DFT results

MoSSe, isolated sheet, uniaxially strained in-plane by +2%, normal to a shortest lattice vector; GGA-PBEsol; ⟨dNN⟩ 2.435 Å; z_max − z_min of the atomic positions 3.206 Å; shortest S–X distance (X in the first shell) 2.398 Å; first-shell S bond distance (max.) 2.413 Å; in-plane lateral strain -0.415 %
InBr3, sheet; GGA-PBEsol; calculated Eg^dir 3.060 eV
WRu4Ir in Amm2, orthorhombic, -3.6% uniaxial deformation along [100]; GGA-PBE; electronic DOS in a window of about ±0.2 eV centered on the Fermi energy 0.804 states/eV per atom
CrZrCN in R3m, rhombohedral, under biaxial strain of -1.5% in the (0001) plane; r2SCAN+rVV10 (remark: not the ground state; doubtful); V/N 11 Å³ per atom
Ge2SSe, isolated sheet, uniaxially strained in-plane by +1%, normal to a shortest lattice vector; HSE06@PBE; ionization energy 4.5 eV
CuGaAsBr in I212121, orthorhombic; PET-MAD-S 1.6 (machine-learned potential); bulk modulus B0 45 GPa
PdPt3 in P4/mmm; PET-OMat-S (machine-learned potential); E_f 0.0 eV atom⁻¹
In4GaAlP6 in Cm, monoclinic; rVV10; calculated energy gap 0.9 eV